{"formula": "Mn13Cr3O32", "sg": "#12", "xc": "r2SCAN+U", "depth of the opposite-spin VBM below the overall VBM [eV]": 0.76, "width of the fully spin-polarized energy window above the CBM [eV]": 1.27}
{"formula": "Sr3IrIn", "sg": "Pmmn", "xc": "r2SCAN", "B0 [GPa]": 23}
{"formula": "FeCr2SeS3", "sg": "Imm2", "xc": "r2SCAN shifted to the HSE06 gap", "computed optical absorption onset relative to Eg [eV]": 0.45, "direct optical absorption onset E_onset at 10 μm⁻¹ [eV]": 1.83, "coefficient of direct absorption for 589 nm light [per μm]": 58, "ideal solar cell efficiency for a 0.5 μm thick absorber with direct absorption only [%]": 18.6}
{"formula": "PdAg6", "sg": "R-3m", "xc": "r2SCAN", "remark": "elastically unstable", "mass density [g/cm³]": 10.5}
{"formula": "Mn5O9F", "sg": "#1", "xc": "r2SCAN+U+rVV10", "elastic tensor component C24 [GPa]": -5.3, "elastic tensor component C25 [GPa]": 13.7, "elastic tensor component C26 [GPa]": 50.0, "elastic tensor component C34 [GPa]": -7.6, "elastic tensor component C35 [GPa]": 71.8, "elastic tensor component C36 [GPa]": 2.4}
{"formula": "ScTiTe4", "sg": "#10", "xc": "r2SCAN+rVV10", "average partial charge on scandium by Bader partitioning [e]": 1.62, "average partial charge on titanium by Bader partitioning [e]": 1.50, "average partial charge on tellurium by Bader partitioning [e]": -0.78}
{"formula": "Mg(IO3)2·4H2O", "sg": "#14", "xc": "r2SCAN+rVV10", "average electron effective mass [mₑ]": 2.50}
{"formula": "K2USi6O15", "sg": "C2/c", "xc": "r2SCAN+U", "NN Si–O separation [Å]": 1.59, "NN U–O separation [Å]": 2.22, "NN K–O separation [Å]": 2.72}
{"formula": "NaUCl6", "sg": "#12", "xc": "r2SCAN+rVV10 shifted to the HSE06 gap", "direct optical absorption onset E_onset at 1 μm⁻¹ [eV]": 4.78, "computed optical absorption onset relative to Eg [eV]": 1.08, "direct optical absorption onset E_onset at 10 μm⁻¹ [eV]": 4.87, "coefficient of direct absorption for 589 nm light [per μm]": 0.00, "ideal solar cell efficiency for a 0.5 μm thick absorber with direct absorption only [%]": 0.1}
{"formula": "Cs3AgHg2Cl8", "sg": "#164", "xc": "r2SCAN+rVV10", "cell volume per atom [Å³/atom]": 32.1}
{"formula": "Ba2SnSb2", "sg": "Cmc21", "xc": "r2SCAN+rVV10", "ΔE(VB1–VB2) [eV]": 0.44}
{"formula": "NaLi3Zr2S6", "sg": "#12", "xc": "r2SCAN", "sodium electric field gradient (Vzz) [×10²¹ V/m²]": -0.33, "η of the EFG at Na": 0.95, "Na quadrupolar coupling magnitude [MHz]": 0.828, "highest zero-field quadrupole resonance frequency of the Na nuclei [MHz]": 0.472, "zirconium electric field gradient (Vzz) [×10²¹ V/m²]": -2.94, "η of the EFG at Zr": 0.27}